Calculated properties

VHfSe3Te (No. 8), atomically thin sheet, 2 layers thick | HISS | highest spin moment of any atom: 1.916 μB
NpOI (No. 129), atomically thin sheet, layer number N = 1 | sX-LDA | highest spin moment of any atom: 3.990 μB
CeNiAs (P-6m2) | TM | highest spin moment of any atom: 0.628 μB
delafossite CuLaO2 (No. 166), Mo_Cu, on 1 of 8 sublattice sites | HISS (remark: doubtful: differences from other cells or methods may come from unequal k-meshes, smearings or other settings) | highest spin moment of any atom: 2.554 μB
OsNaKCl6 (No. 149) | HSE06 | highest spin moment of any atom: 1.381 μB
MnCuCs2I5Cl (No. 42) | M06-SX | highest spin moment of any atom: 4.409 μB
ErCsS2 (No. 166) | HISS | highest spin moment of any atom: 2.995 μB
IrFr3F6 (No. 225), Ir_i^{0}, 30-atom supercell | PBEsol (remark: doubtful: differences from other cells or methods may come from unequal k-meshes, smearings or other settings) | highest spin moment of any atom: 0.527 μB